1. monoclinic Mg3Ga2SnO8 in Cm, substitutional Cu impurity at the Mg site (site 1 of 3), 1-in-6 replacement: mTASK cell spin magnetic moment 1 μB, maximum local spin moment 0.738 μB
2. AgPb2ClBr4 in C2/m, Bi substituting for Pb, 1 in 6: PBEsol+SOC (remark: doubtful: the moment doesn't fit the electron count, so bands are partly filled on this k-mesh) cell spin magnetic moment 0.846 μB, maximum local spin moment 0.346 μB, max. abs. orbital moment on a single atom 0.177 μB